DFT results

LDA gives a two-dimensional (2D) nanosheet of CuTe₂Cl (space group P2₁/c) (layer number N = 1) a theoretical band gap of 0.92 eV. When bulk CuTe2Cl (P21/c) is measured, the optical gap is 1.2 eV (single crystal, 298 K, spectral reflectance).
MS2 gives B1 rubidium chloride a theoretical band gap of 5.58 eV. Experimentally, it has a band gap of 8.29 eV.
HSE06 gives a (11-20)-oriented surface of NaLuS₂ (sodium lutetium sulfide) (space group R-3m) (slab thickness = 3.8 Å) a theoretical band gap of 4.14 eV.
HSEsol predicts that c-silicon(001) surface (9.6-Å-thick slab passivated with hydrogen) has a theoretical band gap of 1.94 eV. Experiment gives bulk Si (cubic, Fd-3m) a band gap of 1.12 eV (298 K).